short-circuited metal-insulator-metal stack (metal: Pd(111), insulator: wurtzite Zn0.67Mg0.33O(0001)), 8 cation layers, cation-ordered alloy with the minority species in zigzag chains, face-centered cubic Pd strained into lattice match with the film, sharp-interface monodomain model, layers indexed from the interface at the tail of P
functional: r2SCAN+rVV10
remark: not checked against measurements
average cation Bader charge in cation layer 1: 1.41 e
average cation Bader charge in cation layer 2: 1.41 e
average cation Bader charge in cation layer 3: 1.41 e
average cation Bader charge in cation layer 4: 1.41 e
average cation Bader charge in cation layer 5: 1.41 e
average cation Bader charge in cation layer 6: 1.41 e

theta-Al2O3, hafnium–gallium complex (Hf_{Al}–Ga_{Al}), charge 0, spin 1/2, on the Al site with 4 O at a mean 1.77 Å and the Al site with 6 O at a mean 1.93 Å, about C1 symmetry, nucleus: Ga with 4 O at 1.86 to 1.87 Å, part of the defect, 2.93 Å from the atom with the most spin
functional: HSE06
remark: this charge is never the stable one
CQ(⁶⁹Ga): 15.5 MHz
nuclear quadrupole coupling asymmetry η: 0.59
Voronoi spin population of the atom: 0.166 electrons
s contribution to the site's PAW-sphere spin magnetisation: 0.029 electrons
l = 1 component of the spin population in the atom's PAW sphere: 0.031 electrons
d-orbital spin population in the atom's PAW sphere: 0.021 electrons

6-atom Re cluster on the bare AlN(10-10) surface, lowest-energy geometry found, no chemical reaction with the support
functional: HSE06+D3(BJ)//r2SCAN+rVV10
remark: the same calculation in r2SCAN+rVV10 missed its lab check; a larger cell may hold a lower, longer shape; the program warned about an electronic state; the flat form isn't level
binding energy per atom relative to isolated adatoms (positive = bound): 2.57 eV
energy released per atom on forming the adsorbed cluster from free gas-phase atoms (positive if exothermic): 5.16 eV
reaction energy for dissociation into adsorbed fragments of 4 and 2 atoms: 4.16 eV

HfSiO4 in I41/amd, vanadium (V, which isn't a vacancy) on Hf's site, net spin 1 μB at charge 0 and 2 μB at charge -1
functional: DD-r2SCAN
remark: such values missed their lab check
vertical photoluminescence energy for electron capture at charge 0: 4.42 eV
vertical electron photoionization energy of the defect in charge state -1: 6.95 eV
vertical optical emission energy, defect to valence band, charge -1 before capture: 1.64 eV
optical ionization energy (vertical) for hole detrapping from charge 0: 4.16 eV